formula	symmetry	theory	result
MgAl2SiP4	I-42m	r²SCAN	ρ_calc 2.31 g/cm3; energy above the lowest-energy combination of other phases 8 meV/atom; cohesion energy 4.02 eV atom⁻¹
BeAl4SbAs3Te	Cm	r²SCAN	ρ_calc 4.08 g/cm3; energy above the lowest-energy combination of other phases 37 meV/atom; cohesion energy 3.64 eV atom⁻¹
Ba2Sc8Mg7Zr16C19	R-3m	r²SCAN	shear modulus 45 GPa; Young modulus 115 GPa
Mg2C3 (dimagnesium tricarbide)	Pnnm	r2SCAN+rVV10	shear modulus 49 GPa; Young modulus 126 GPa